Q: What does r2SCAN+D3(BJ) give for MgCu2GeSe4 (I-42m)?
A: The E_form is -0.6 eV atom⁻¹.